Calculated properties

Compound, Case, Method, Remark, Result
pristine Al(111), "O atom (bonded to H and C, and to Al of the surface) of intact adsorbed EtOH, surface coverage 0.91 nm⁻²", r2SCAN ΔSCF on r2SCAN+rVV10 geometries, "its lab check passed, but had no case like this", "EB(O 1s) (EF = 0, calibrated to one experimental line) 534.15 eV"
α-cristobalite SiO2(101) with 4.9 Q³ silanols/nm², "O atom (in C4H10AlO4; bonded to C and Al; accepting an H bond from O) of the adsorbed product of the step O-AlMe(OiPr)* + O3 → O-Al(OiPr)(OOOMe)* (earlier: AlMe2(OiPr) monomer binds at O-H and loses Me as CH4), surface coverage 0.61 nm⁻²", r2SCAN ΔSCF on r2SCAN+rVV10 geometries, "its lab check passed, but had no case like this; the product may have lower forms", binding energy Eb of the oxygen 1s level with respect to the vacuum level of the surface without adsorbates (calibrated to one measured line) 537.09 eV; O 1s chemical shift referenced to the substrate's own O 1s line -0.88 eV; ΔBE_initial(O 1s) vs. substrate peak -0.69 eV; final-state component of the O 1s CLS (referenced to the substrate line) -0.19 eV
"chlorinated monoclinic HfO2(-111), with 2.3 terminal Cl and 6.9 bridging Cl per nm²", surface O atom (bonded to 3 Hf; 2.8 Å below the surface's top heavy atom; one of 9 alike), PBEsol ΔSCF on r2SCAN+rVV10 geometries, "its lab check passed, but had no case like this", "O 1s binding energy (referenced to the vacuum level, calibrated to one measured line) 536.73 eV; O 1s chemical shift referenced to the substrate's own O 1s line -0.33 eV"
bare Mo(110), "O atom (in C5MoO5; bonded to C, and to Mo of the surface) of the adsorbed product of the step Mo(CO)6 → Mo(CO)5* + CO*, coverage 0.89 per nm²", PBEsol ΔSCF on r2SCAN+rVV10 geometries, "its lab check passed, but had no case like this; the product may have lower forms", "EB(O 1s) (EF = 0, calibrated to one experimental line) 530.93 eV"
"TiN(111), with a full layer of O in the places of the next N, and H on one O in three", "surface O atom (bonded to H and 3 Ti; level with the adsorbate-free surface's top heavy atom) beside adsorbed atomic H, coverage 1.08 per nm²", r2SCAN ΔSCF on r2SCAN+rVV10 geometries, "its lab check passed, but had no case like this; an idealized termination; at best metastable, as a reacted form is lower", "EB(O 1s) (EF = 0, calibrated to one experimental line) 532.94 eV"
pristine (0001) facet of α-phase Al2O3, "O atom (bonded to C, and to Al of the surface; one of 3 alike) of intact adsorbed W(CO)6, surface coverage 0.73 nm⁻²", PBEsol ΔSCF on r2SCAN+rVV10 geometries, "its lab check passed, but had no case like this; less sure, as electrons probably drifted into a level that the hole pulls down", binding energy Eb of the oxygen 1s level with respect to the vacuum level of the surface without adsorbates (calibrated to one measured line) 540.61 eV; O 1s chemical shift referenced to the substrate's own O 1s line 5.15 eV
"Ir(111), with a quarter layer of O in fcc hollows (2×2)", "O atom (in OH; bonded to H, and to Ir of the surface) of reacted EtCOOH (split into C3H5O (on Ir and O) and OH (on Ir)), coverage 0.98 per nm²", r2SCAN ΔSCF on r2SCAN+rVV10 geometries, "its lab check passed, but had no case like this; other products may be lower", "EB(O 1s) (EF = 0, calibrated to one experimental line) 529.58 eV"
AlN(10-10) with one OH adsorbed at each top-layer Al site and one H at each top-layer N site, "surface O atom (bonded to 2 H and Al; donating an H bond to Cl, donating an H bond to O; 0.1 Å above the adsorbate-free surface's top heavy atom) beside reacted HCl (split into Cl (with no bond to the surface) and H (on O)), surface coverage 1.08 nm⁻²", HSE06 ΔSCF on r2SCAN+rVV10 geometries, "its lab check passed, but had no case like this; the surface is metastable, as it has a lower form; other products may be lower", binding energy Eb of the oxygen 1s level with respect to the vacuum level of the surface without adsorbates (calibrated to one measured line) 538.37 eV